| Crystal | Space group | System | Theory | Remark | Result |
|---|---|---|---|---|---|
| AgInTe2 | I-42d | Mo substituting for Ag, 25% Mo | HISS | doubtful: the moment doesn't fit the electron count, so bands are partly filled on this k-mesh | calculated gap between the highest occupied and lowest unoccupied levels 0.000 eV; net magnetic moment of the simulation cell (spin only) 1.75 μB; largest local magnetic moment (spin contribution) 1.438 μB |
| Li17CoO18 | R3m | far pair | Hartree-Fock | doubtful | calculated maximum gap around the Fermi energy 5.032 eV; calculated gap between the highest occupied and lowest unoccupied levels 0.000 eV |
| Na2LaYSe4 | P2/m | - | LDA | - | calculated maximum gap around the Fermi energy 1.830 eV; calculated gap between the highest occupied and lowest unoccupied levels 1.830 eV |
| BaPdP | P-6m2, No. 187 | neutral Ba<sub>i</sub>, 24-atom simulation cell | r2SCAN | doubtful | density of states N(E) averaged over approximately E<sub>F</sub> ± 0.4 eV 0.265 states/eV per atom |
| WMoGe4 | P4/mmm | (110) surface, 7.0 Å film | vdW-DF3-opt1 | - | workfunction 4.58 eV |
| alpha-molybdenum diboride | P6/mmm, No. 191 | - | SCAN | - | density of states N(E) averaged over approximately E<sub>F</sub> ± 0.4 eV 0.475 states/eV per atom |
| Al<sub>6</sub>C<sub>3</sub>N<sub>2</sub> | R-3m, No. 166 | F<sub>C</sub> (6-fold site), 1 of 12 replaced | r2SCAN | - | unit-cell edge length a 3.283 Å; lattice constant c 40.29 Å; volumetric strain based on volume per atom 1.361 % |
| SrLa3Zn2 | P4/mmm | - | HSE06 | - | calculated band gap E<sub>g</sub> 0.00 eV |
| In<sub>3</sub>Al<sub>2</sub>P<sub>5</sub> | Cm, No. 8 | - | PBEsol | - | mean atomic volume 23.2 Å³/atom |
| ZrCo4Ge6 | I-42m | (001) surface, 4.3 Å film | HSE06 | doubtful: it includes the strain energy of another functional's geometry | surface energy per unit area 1.68 J/m^2 |
| WMo<sub>7</sub> | P4/mmm, No. 123 | - | LDA | - | density of states N(E) averaged over approximately E<sub>F</sub> ± 0.4 eV 0.676 states/eV per atom |
| Ta<sub>2</sub>WMn | Fm-3m, No. 225 | - | HISS | - | density of states N(E) averaged over approximately E<sub>F</sub> ± 0.2 eV 0.738 states/eV per atom; mean Fermi speed 4.423 10⁵ m/s |
| MgSn<sub>2</sub> | R32, No. 155 | Zn<sub>Mg</sub>, 1 of 8 replaced | BEEF-vdW | doubtful | density of states N(E) averaged over approximately E<sub>F</sub> ± 0.4 eV 0.437 states/eV per atom |
| LiLaPtSn | F-43m | Ir substituting for Pt, 1 in 8 | BLYP | doubtful: it includes the strain energy of another functional's geometry | substitutional energy 1.04 eV |
| SrAuAg(110) surface | Pnma, No. 62 | t<sub>film</sub> = 7.9 Å | SG4 | - | workfunction 3.20 eV |
| stannite Cu<sub>2</sub>HgGeS<sub>4</sub> | - | Pb<sub>Cu</sub>, 1 of 8 replaced | r2SCAN+rVV10+SOC | doubtful: it includes the strain energy of another functional's geometry | substitutional energy 2.03 eV |
| Mg8In | I4/mmm | neutral N interstitial, 27-atom cell, Mg-rich | LDA | doubtful: it includes the strain energy of another functional's geometry | energy of formation -1.81 eV |
| ZnVO3 | Pnma | (100) surface, 10.2 Å film | r2SCAN+D3(BJ) | - | net magnetization 0.20 Bohr magnetons per atom |
| Ti2BiSb | P21 | - | HSE12s | - | mean atomic volume 20.1 Å³/atom |
| Mg2YNi | Cmcm | (110) surface, 11.1 Å film | LDA | - | density of states N(E) averaged over approximately E<sub>F</sub> ± 0.2 eV 0.749 states/eV per atom |
| CaZnO<sub>2</sub>(10-10) surface | P3<sub>1</sub>21, No. 152 | t<sub>film</sub> = 6.3 Å | HSE06 | - | electron affinity χ 1.98 eV |
| CoPt5Cu4 | P4/mmm | (101) surface, 10.8 Å film | MACE-MPA-0 (machine-learned potential) | doubtful: the cells may differ in a second way, such as a distortion that only some of them made, so their differences needn't come from the stated change | surface energy per unit area 1.83 J/m^2 |
| Nb5Si3 | P63/mcm | W substituting for Si, 1 in 12 | r2SCAN+SOC | doubtful: it includes the strain energy of another functional's geometry | substitutional energy 2.96 eV |
| Mg2SeTe | I-42d | - | HSE06 | - | formation enthalpy -1.22 eV/atom |
| Co<sub>7</sub>Cu(100) surface | Imm2, No. 44 | t<sub>film</sub> = 4.9 Å | LDA | doubtful: it includes the strain energy of another functional's geometry | surface energy per unit area 3.45 J/m^2 |
| MnCo<sub>2</sub>Al | Fm-3m, No. 225 | - | HSE06 | - | density of states N(E) averaged over approximately E<sub>F</sub> ± 0.2 eV 0.727 states/eV per atom; spin polarization near the Fermi level -57.20 %; largest local magnetic moment (spin contribution) 3.459 μB |
| FrNiBr<sub>3</sub> | P6<sub>3</sub>/mmc, No. 194 | neutral v<sub>Ni</sub>, 30-atom simulation cell | PBEsol | - | net magnetic moment of the simulation cell (spin only) 8 μB; largest local magnetic moment (spin contribution) 1.291 μB |
| silver ferrite (AgFeO<sub>2</sub>) | - | (001)-oriented slab, ~10 Å thick, indexed on the ordered crystal's axes | r2SCAN | - | net magnetization 1.15 Bohr magnetons per atom |
| Pd5Au | C2/m | - | mBEEF | - | density of states N(E) averaged over approximately E<sub>F</sub> ± 0.2 eV 1.673 states/eV per atom |
| AgNiPtO<sub>4</sub> | Imma, No. 74 | neutral v<sub>Ag</sub>, 28-atom simulation cell | AM05 | - | density of states N(E) averaged over approximately E<sub>F</sub> ± 0.4 eV 0.311 states/eV per atom; spin polarization near the Fermi level 54.52 %; net magnetic moment of the simulation cell (spin only) 3.013 μB; largest local magnetic moment (spin contribution) 0.608 μB |
| GaAlAsSb | P-4m2, No. 115 | - | DD-r2SCANH | - | calculated maximum gap around the Fermi energy 1.226 eV; calculated gap between the highest occupied and lowest unoccupied levels 1.226 eV |
| TiV2WN2 | Imm2 | (010) surface, 4.2 Å film | r2SCAN+SOC | - | workfunction 3.70 eV |